DFT results

Calculations on AgCdBi (space group C2/m) with r2SCAN yield an average Cd-site bond length (8 nearest neighbors) of 2.965 Å.